Sc2GaAl3N6 (scandium gallium aluminum nitride) (space group Cm, No. 8), under uniaxial strain of -1% in the [001] direction by PBEsol (remark: doubtful) → directionally averaged hole effective mass (harmonic mean) 2.485 m0